DFT (PBE) predicts that monoclinic CoGe4Ni6PdSi4 [Cm, no. 8] has a mean distance from Pd to its 10 nearest neighbours of 2.619 Å and a mean distance from Co to its 10 nearest neighbours of 2.551 Å.
DFT (PBEsol) gives the (0001) surface plane of C40 Si2V (8.4 Å film) a mean distance to the nearest neighbour of 2.473 Å, a distance between the film's outermost nuclei of 6.444 Å and a shortest distance between two atoms of 2.429 Å.
DFT (PBEsol) predicts that CoPtRhCuAl8 [Cmmm] has a density of states within about 0.4 eV of the Fermi level of 0.413 states/eV per atom.
DFT (PBE) gives the (110) surface plane of tetragonal CdMn2Si [P4/mmm, no. 123] (7.7 Å film) a density of states within about 0.2 eV of the Fermi level of 0.739 states/eV per atom, a spin polarisation near the Fermi level of -20.32 % and a largest spin moment on one atom of 2.785 μB.
DFT (PBEsol) gives the (010) surface of SnSiO4 [Cmmm] (9.7 Å film) an ionization energy of 7.02 eV.
r²SCAN+D3(BJ) predicts that the (11-20) surface plane of rhombohedral BaCu2Ga [R-3m, no. 166] (6.5 Å film) has a density of states within about 0.2 eV of the Fermi level of 0.754 states/eV per atom.
MACE-MPA-0 (machine-learned potential) gives Zn3CdTe4 [P-43m] a highest zone-centre vibration of the computed cell of 159.1 cm⁻¹ and an energy of mixing from ZnTe and CdTe in the F-43m structure of 10.29 meV/atom.
EAM (force field) predicts that the (11-20) surface of CoAuAl3 [P3m1] (4.1 Å film) has a surface energy of 0.98 J/m2.